[r2SCAN+rVV10 with HSE06 band edges] corundum-structured In2O3(0001)–CuAu(101) interface: Schottky barrier to the conduction band = 0.08 eV
[DFT (r2SCAN)] Se in place of As at the interface of Al0.25Ga0.75As on GaAs(001), 1.56×10¹⁴ per cm²: relative energy (As site in bulk-like GaAs vs. main interface site) = 0.04 eV, energy change on moving the impurity from the main interface site to the arsenic site in the eighth atomic layer of GaAs = 0.04 eV, impurity energy on the As sublattice in the fourth atomic plane of GaAs, referenced to the principal interfacial site = 0.04 eV, dopant energy on the As lattice site in the second GaAs atomic layer from the interface, relative to the primary interface site = 0.04 eV, site energy w.r.t. the main interface site (substituting for As, 1st Al0.25Ga0.75As atomic layer) = 0.00 eV, relative energy (As site in bulk-like Al0.25Ga0.75As vs. main interface site) = 0.00 eV